Task: estimate the r2SCAN+rVV10 result for Ba5Se2I6 (space group C2/m) (remark: doubtful).
Answer: directionally averaged hole effective mass (harmonic mean) 3.195 m0

Task: estimate the r2SCAN result for C4H7I2NTe2 (space group Cc).
Answer: directionally averaged hole effective mass (harmonic mean) 3.046 m0, G_H 4.16 GPa, E_VRH 10.63 GPa, Poisson's ratio (Hill) 0.278 and polycrystalline longitudinal elastic wave velocity v_l 1.994 km/s

Task: estimate the r2SCAN+D4 result for C16H28CuN2O2 (space group C2/c) ((100)-plane biaxial strain: -0.75%) (remark: doubtful).
Answer: directionally averaged hole effective mass (harmonic mean) 5.921 m0

Task: estimate the r2SCAN result for MnGe2O5 (space group P-1) (cell parameters taken from HgGe2O5) (remark: doubtful).
Answer: directionally averaged hole effective mass (harmonic mean) 6.586 m0